When CaMgHgF6 (calcium magnesium mercury fluoride) in Imm2, orthorhombic is calculated with r²SCAN, the energy of formation is -3.14 eV/atom.

We ran r²SCAN+D3(BJ)+SOC on AsRuTe in P21/c, monoclinic and found that its energy of formation is -0.50 eV/atom.

When ScPd4AlGa2 in P4/mmm is calculated with rev-vdW-DF2 (remark: doubtful: it includes the strain energy of another functional's geometry), the energy of formation is -0.75 eV/atom.

We ran DFT-LDA on Li2ZnF4 in I4/mmm (remark: doubtful: it includes the strain energy of another functional's geometry) and found that its energy of formation is -2.64 eV/atom.

We ran GGA-PBEsol on InGaAlP3 (indium gallium aluminum phosphide) in Pmm2, orthorhombic and found that its energy of formation is -0.38 eV/atom.

We ran HSE06+D3(BJ) on HRhTe2 in Pmn21, orthorhombic and found that its energy of formation is -0.26 eV/atom.

When S3SeSn2 in R-3m, rhombohedral is calculated with r²SCAN, the energy of formation is -0.49 eV/atom.

When the Pt-Ag-Sn compound PtAg4Sn in C2/m, monoclinic is calculated with PET-OMat-S (machine-learned potential), the energy of formation is -0.06 eV/atom.

We ran DFT-LDA on RbLi2Sb in R3m (remark: doubtful: it includes the strain energy of another functional's geometry) and found that its energy of formation is -0.57 eV/atom.

When C4Hf2SiTi in P3m1, trigonal is calculated with DFT-LDA (remark: doubtful: it includes the strain energy of another functional's geometry), the energy of formation is -0.14 eV/atom.

We ran HSE on the Mg-Cd-Pt-Au compound Mg3Cd3Pt4Au2 in I4/mmm, tetragonal and found that its energy of formation is -0.61 eV/atom.

When monoclinic AlNbO4 in C2/m, monoclinic is calculated with DFT-LDA (remark: doubtful: it includes the strain energy of another functional's geometry), the energy of formation is -3.21 eV/atom.

We ran GGA-PBEsol on Br5ClCs2InNa in I4mm, tetragonal and found that its energy of formation is -1.57 eV/atom.

When ZnCd3P8 (zinc cadmium phosphide) in P1, triclinic is calculated with SevenNet-0 (machine-learned potential), the energy of formation is -0.18 eV/atom.

We ran DFT-LDA on Br4Cl2CsLiTe in C2, monoclinic and found that its energy of formation is -1.30 eV/atom.

We ran optB88-vdW on AsNbSbTa in Pc, monoclinic and found that its energy of formation is -0.16 eV/atom.